Q: What does rev-vdW-DF2 give for the reaction Zn(C2H5)2* → Zn(C2H5)* + C2H5* on Mo(110) precovered with 8.0 Cl per nm² (1.12 nm² cell) (remark: this method missed its lab check on clean surfaces' barriers; the saddle has no imaginary mode on a rigid slab; the layer rearranges into a higher form than its reference, and a lower one may exist)?
A: The apparent activation barrier, referenced to the gas-phase reactant is -0.29 eV and the ΔΔE_TS (covered − clean, each vs. gas phase) is 1.36 eV.

Task: estimate the optB88-vdW//rev-vdW-DF2 result for the conversion of adsorbed HCHO to adsorbed HCO plus adsorbed hydrogen on Ru(0001) covered beforehand by 0.6 p-cymene per nm² (1.59 nm² cell, cymene: p-cymene) (remark: the same calculation in rev-vdW-DF2 missed its lab check on clean surfaces' barriers; any barrier to entering the layer is left out).
Answer: apparent activation barrier, referenced to the gas-phase reactant -1.24 eV